Simulation summary

According to r2SCAN+rVV10, charge-compensated Bi-doped tetragonal Hf0.5Zr0.5O2 (P42/nmc) with Bi on 18.8% of cation sites and vacancies on 4.69% of O sites (fully relaxed Hf13Zr13Bi6O61 supercell, one special quasi-random structure) (remark: the tetragonal cell is distorted, and is tetragonal only on average) has an effective coordination number of Bi of 6.2, a mean bond length at Bi sites of 2.344 Å, an effective coordination number of Hf of 6.6, a mean bond length at Hf sites of 2.131 Å, an effective coordination number of Zr of 6.6 and a mean bond length at Zr sites of 2.152 Å.